| compound | space group | case | method | remark | result |
|---|---|---|---|---|---|
| clean Si-Co-Si trilayer-terminated CoSi2(111) | - | C atom (in C3H5O; bonded to O and C, and to Co of the surface) of reacted EtCOOH (split into C3H5O (on Co and Si) and OH (on Si)), surface coverage 0.91 nm⁻² | RPBE ΔSCF on r2SCAN+rVV10 geometries | not checked against measurements; other products may be lower | shift in carbon 1s binding energy from that of C bonded to 2 O and C in propionic acid vapor, once the pre-adsorption surface work function is added -4.63 eV |
| otherwise clean Si(001)-(2×1) surface | - | reaction SiHCl2* → SiCl2* + H* (decomposition of an adsorbed fragment; the group's H moves to a surface Si atom that is three or more bonds from its site, and its Si atom bonds to a surface Si atom that is two bonds from its site) at the two atoms of one dimer (Si-SiHCl2 and Si-H), 2.36 nm² surface cell | RPBE//r2SCAN+rVV10 | r2SCAN+rVV10 missed its lab check on barriers; a lower path may exist | activation barrier from the start of the path 1.48 eV; activation energy for the back reaction 2.34 eV; overall energy barrier (largest rise from any state to a later one) 1.62 eV |
| amorphous mixed oxide of indium, gallium and zinc in the atomic proportions 1:3:2 | - | Ga atom (bonded to 4 O; 3.62 Å from the defect) at interstitial H (charge +1; as a hydroxyl; nearest metals Ga at 2.3 Å, Zn at 2.7 Å, In at 2.7 Å, Ga at 2.9 Å and In at 2.9 Å) | r²SCAN | such values missed their lab check; a learned potential made the glass; the sign means little, as η is near 1 | ⁷¹Ga quadrupolar coupling constant C_Q 14.4 MHz; asymmetry parameter of the nuclear quadrupole interaction 0.91 |
| clean Ru(0001) surface | - | surface Ru atom (bonded to 9 Ru, and to Cl of the adsorbate; level with the adsorbate-free surface's top heavy atom; one of 7 alike) beside reacted Si2Cl6 (split into ClSi (on Ru), 3 × Cl (on Ru) and Cl2Si (on Ru)), surface coverage 0.99 nm⁻² | r2SCAN ΔSCF on r2SCAN+rVV10 geometries | its lab check passed, but had no case like this; other products may be lower | Ru 3d5/2 BE (vs. EF, one-point calibration to experiment) 279.70 eV; ruthenium 3d5/2 core-electron binding energy shift (ΔCEBE) from the same level in the substrate -0.29 eV; Ru 3d5/2 initial-state shift vs. the substrate line -0.24 eV; final-state contribution to the Ru 3d5/2 core-level shift relative to the substrate peak -0.05 eV |
| Si2N2O | Cmc2_1, no. 36 | Fe_Si defect, charge -1, spin 5/2, about C1 symmetry, nucleus: Si with 1 O at 1.58 Å and 3 N at 1.73 to 1.74 Å, 3.18 Å from the atom with the most spin | PBEsol on HSE06 geometries | the isotropic part lacks core polarization | isotropic ²⁹Si hyperfine parameter A_iso -6.84 MHz; ²⁹Si dipolar hyperfine coupling T (A∥ = a_iso + 2T) -0.79 MHz |
| SrCdGe | Pnma, no. 62 | r2SCAN cell and atomic positions, with c > a > b | HSE | its Fermi surface is small, so slight doping could change this greatly | areal ballistic conductance for transport normal to the (001) plane 0.0363 ×10¹⁵ S/m²; areal ballistic conductance for transport normal to the (100) plane 0.0250 ×10¹⁵ S/m²; areal ballistic conductance for transport normal to the (010) plane 0.0316 ×10¹⁵ S/m²; areal ballistic conductance for transport normal to the (110) plane 0.0302 ×10¹⁵ S/m²; areal ballistic conductance for transport normal to the (101) plane 0.0322 ×10¹⁵ S/m²; areal ballistic conductance for transport normal to the (011) plane 0.0330 ×10¹⁵ S/m² |
| an adlayer of SiH on Rh(211) | - | 1.07 nm² cell | optB88-vdW//rev-vdW-DF2 | lies above a mixture of thinner and denser layers in rev-vdW-DF2 | mean reaction energy per adsorbate for forming the adlayer from SiH4(g) and H2(g), at 13.1 nm⁻² -1.43 eV |
| cubic Y2O3 | Ia-3 | Sb on Y's site, charge +2, on the Y site with 6 O at 2.28 Å | r²SCAN | such values missed their lab check, which had only other elements | initial-state contribution to the Y 3d XPS binding-energy shift from the pristine crystal, averaged over 6 atoms 3.5 Å from the defect centre 0.72 eV; initial-state contribution to the Y 3d XPS binding-energy shift from the pristine crystal, averaged over 3 atoms 4.0 Å from the defect centre 0.56 eV |
| a bilayer of GaSe-type Ga2SSe (Se-Ga-Ga-S from the bottom) on H-MoTe2 in AbA BccB stacking | - | sites lettered from the bottom, anions in capitals, strained to a common lattice | r2SCAN+rVV10 | not checked against measurements | VB edge position at K relative to E_vac on the upper side -5.356 eV; contribution of layer 1 from the bottom to the valence band maximum 100 %; contribution of layer 2 from the bottom to the valence band maximum 0.00 %; E_CBM(K) − E_vac (top side) -4.312 eV; layer 1 contribution to the CBM (layers counted from the bottom) 100 %; layer 2 contribution to the CBM (layers counted from the bottom) 0.00 % |
| β-Si3N4(0001), surface coverage 6.0 NH2 nm⁻² and 6.0 NH nm⁻² | - | reaction N-H* + GaMe3 → N-GaMe2* + CH4 (first ligand exchange), 1.50 nm² surface cell | r2SCAN+rVV10 | - | Bader charge on the reacting N atom in the transition state -1.73 e; Bader charge on the reacting H atom in the transition state 0.37 e; Bader charge on the reacting Ga atom in the transition state 1.44 e; Bader charge on the reacting C atom in the transition state -0.43 e |
| InGaZnO4 | P2/m, no. 10 | (Mg_Zn + Zn_Ga) complex, Ga and Zn ordered in rows, charge 0, spin 1/2, about C1 symmetry, nucleus: Mg with 5 O at 1.96 to 2.10 Å, part of the defect, 2.04 Å from the atom with the most spin | DD-PBE0 on HSE06 geometries | the isotropic part lacks core polarization | A_iso(²⁵Mg) 2.76 MHz; axial component b of the ²⁵Mg hyperfine tensor (A∥ = A_iso + 2b) -0.26 MHz |
| GaN(0001)–Al2O3 interface structure | - | O atom (bonded to 3 Al at 1.76 to 1.87 Å; 1.9 Å from the defect's centre; 3.9 Å into the amorphous Al2O3 from the interface at the Ga face (0001) of GaN) at an O vacancy (charge 0; 2.7 Å into the amorphous Al2O3 from the interface at the Ga face (0001) of GaN) in a stack | PBEsol ΔSCF on HSE06 geometries | atoms' shifts narrowly missed their lab check; one small model of the interface; the glass has partly ordered | O 1s core-level shift relative to the same atom in the defect-free structure 0.88 eV; contribution of initial-state effects to the oxygen 1s XPS shift compared with the same atom without the defect 0.96 eV; final-state (screening) contribution to the O 1s binding energy shift relative to the same atom in the defect-free structure -0.08 eV |